DFT results

Crystal	Symmetry	System	Method	Remark	Result
Fe2Pt2PdMn2Ni	C2/m	-	PET-OMat-S (machine-learned potential)	-	lowest zone-center optical phonon frequency (negative if imaginary) 77.04 cm-1
Y3Sc2SiTe5	#12	-1.6% (010) biaxial strain	r2SCAN meta-GGA	-	N(E) within ~0.4 eV of E_F 0.285 states/eV per atom; strain energy E_s 6.743 meV/atom; mean in-plane stress (negative in compression) -2.401 GPa
MgCdZnSe2S	#1	P1 site ordering, fraction of unlike pairs = 50%	GGA-PBEsol	-	total-energy difference E − E(ordered C2) -0.909 meV/atom
InAl5P2As4	#156	-1.5% (0001) biaxial strain	HSE06 hybrid DFT	-	relative change in the (0001) interplanar spacing 0.824 %
C14H8N2	#4	at 1.5 gigapascals	HSE06+D3(BJ)	doubtful: the cell isn't fully relaxed	electron band mass 2.01 m_0
Fe2ZrSn2	#139	-	PET-OMat-S (machine-learned potential)	-	atomic volume 18.9 Å³/atom
MnCoN2	#122	-	r2SCAN meta-GGA	-	N(E) within ~0.2 eV of E_F 0.654 states/eV per atom
WPt5	#38	-	r2SCAN meta-GGA	-	E_form -0.14 eV/atom
ScAl3P4S12Se4	#1	-	r2SCAN meta-GGA	-	E_form -0.71 eV/atom
SiF4	C2/c	-1% biaxial strain in the (001) plane	HSE06+D3	doubtful	m_h* (harmonic average over directions) 7.250 m_0
LaBiO4	C2/c	+1% uniaxial strain along [010], other dimensions held	GGA-PBEsol	-	strain energy E_s 0.554 meV/atom; axial stress under uniaxial loading (tensile positive) 1.601 GPa
SrI2	R-3m	-	PET-OMat-S+D3(BJ) (machine-learned potential)	-	polycrystalline shear modulus in the Voigt-Reuss-Hill approximation 6.00 GPa; polycrystalline Young's modulus (Hill) 15.34 GPa; C11 23.92 GPa; C12 8.21 GPa; C13 7.97 GPa; C33 12.73 GPa